Computed values

Task: estimate the PBEsol result for ClLaSe in #216.
Answer: arithmetic mean of the Voigt and Reuss shear moduli 19.73 GPa, Hill Young's modulus EH 53.22 GPa, single-crystal elastic constant C11 109.9 GPa, single-crystal elastic constant C12 33.15 GPa and single-crystal elastic constant C44 12.20 GPa

Task: estimate the PET-OMAD-S (machine-learned potential) result for Be2OTe in #8.
Answer: arithmetic mean of the Voigt and Reuss shear moduli 29.24 GPa, Hill Young's modulus EH 74.14 GPa, maximum zone-centre phonon frequency ω_max of the modelled cell 1005 1/cm, ν (Hill average) 0.268, isotropic aggregate VP 4.720 km s⁻¹ and aggregate shear-wave velocity VS 2.658 km s⁻¹

Q: What does SevenNet-0 (machine-learned potential) give for La2AgAuIn2Ga4 in C2?
A: The arithmetic mean of the Voigt and Reuss shear moduli is 13.23 GPa, the Hill Young's modulus EH is 37.33 GPa, the maximum zone-centre phonon frequency ω_max of the modelled cell is 202.7 1/cm, the mixing energy relative to LaAuInGa2 and LaAgInGa2 in the Imm2 structure is -1.660 meV atom⁻¹, the ν (Hill average) is 0.411 and the isotropic aggregate VP is 3.320 km s⁻¹.

Q: What does BEEF-vdW give for Cu2CdSnSe3Te in Cm?
A: The arithmetic mean of the Voigt and Reuss shear moduli is 18.12 GPa, the Hill Young's modulus EH is 47.95 GPa, the ν (Hill average) is 0.323, the isotropic aggregate VP is 3.569 km s⁻¹, the aggregate shear-wave velocity VS is 1.824 km s⁻¹ and the elastic-constant Debye temperature TD is 201.4 K.

Task: estimate the LDA result for In4P3Sb in Pmm2.
Answer: arithmetic mean of the Voigt and Reuss shear moduli 29.74 GPa, Hill Young's modulus EH 77.07 GPa, ν (Hill average) 0.296, HV (empirical estimate) 4.491 GPa, isotropic aggregate VP 4.425 km s⁻¹ and aggregate shear-wave velocity VS 2.383 km s⁻¹

Task: estimate the Stillinger-Weber (force field) result for ordered Cd0.75Zn0.25Se0.625Te0.375 in #156.
Answer: arithmetic mean of the Voigt and Reuss shear moduli 24.86 GPa, Hill Young's modulus EH 64.15 GPa, single-crystal elastic constant C11 85.24 GPa, single-crystal elastic constant C12 34.74 GPa, single-crystal elastic constant C13 31.93 GPa and single-crystal elastic constant C33 90.91 GPa

Task: estimate the MACE-MPA-0 (machine-learned potential) result for BaGe2PtSn in #107.
Answer: arithmetic mean of the Voigt and Reuss shear moduli 28.82 GPa, Hill Young's modulus EH 75.75 GPa, single-crystal elastic constant C11 108.2 GPa, single-crystal elastic constant C12 49.77 GPa, single-crystal elastic constant C13 47.54 GPa and single-crystal elastic constant C33 105.6 GPa

Q: What does PET-OMat-S (machine-learned potential) give for HfSiC2 in P63mc?
A: The arithmetic mean of the Voigt and Reuss shear moduli is 45.70 GPa, the Hill Young's modulus EH is 125.0 GPa, the single-crystal elastic constant C11 is 255.2 GPa, the single-crystal elastic constant C12 is 89.44 GPa, the single-crystal elastic constant C13 is 119.7 GPa and the single-crystal elastic constant C33 is 244.2 GPa.